First-principles data

Formula; Space group; measured; Theory; Result
TiO(C2O4); Imm2; -; r²SCAN; electronic part of the relative permittivity (ε_el) 3.28
thorium nitride fluoride; R-3m, rhombohedral; -; r²SCAN; electronic part of the relative permittivity (ε_el) 4.94
Ga2S3; C2; Ga2S3 (γ, F-43m): electronic permittivity = 5.8 (298 K, infrared reflectivity); r²SCAN; electronic part of the relative permittivity (ε_el) 5.75
Sr2AgBiS4; Cmmm, orthorhombic; -; r²SCAN; "electronic part of the relative permittivity (ε_el) 8.14; wavenumber of the softest optical phonon -72 cm-1; maximum zone-center phonon frequency with LO-TO splitting 281 cm-1"